First-principles data

* CsCl-type NpAs [#221]: AM05 calculated bandgap energy 0.00 eV
* Ni12Hf2P7 [#174]: PBEsol+DMFT highest long-lived on-site d-electron moment in the paramagnetic (PM) phase 0.043 μB, maximum equal-time d-shell moment 1.000 μB